PBEsol run on monoclinic Na2CoF2Cl2 in C2/m, substitutional Se impurity at the Cl site (Se_Cl), substitution level 1/8 finished: substitutional energy = 1.89 eV
HISS run on (10-11) rhombohedral Au3Al2 surface in R-3m, 10.5 Å thick layer (remark: doubtful: it includes the strain energy of another functional's geometry) finished: surface energy σ = 0.94 J/m2
LAK run on monoclinic SiSSe in P2_1/c, free-standing 2D crystal, 2L finished: ionization energy = 6.54 eV
r2SCAN run on monoclinic Pd4Ag3Cu in C2/m, substitutional Cd impurity at the Pd site (Cd_Pd), substitution level 1/16 finished: N(E) within ~0.4 eV of EF = 0.458 states/eV per atom
PBEsol run on orthorhombic BaPd2Cd in Pmmn finished: computed E_gap = 0.00 eV
PBEsol run on trigonal Sr2Cu3Al6 in P31m, neutral interstitial N atom (N_i), calculated in a cell of 33 atoms finished: N(E) within ~0.4 eV of EF = 0.433 states/eV per atom
HSE06 run on cubic BaSrNiMoO6 in F-43m finished: computed E_gap = 3.03 eV
r2SCAN run on NiO2, substitutional N impurity at the O site (N_O) in a sheet, substitution level 1/24 finished: net μ_spin per cell = 1 μB, maximum site-projected spin moment = 0.561 μB